Calculated properties

1. RhNiAl2 in P4/mmm, Fe-for-Al substitution (Fe_Al) (site 1 of 2), 1 in 12: GGA-PBEsol DOS within ~0.4 eV of E_F 0.510 states/eV per atom, spin polarization near the Fermi level -16.93 %, cell spin magnetic moment 3.438 μ_B, max. atomic spin moment m_s 2.910 μ_B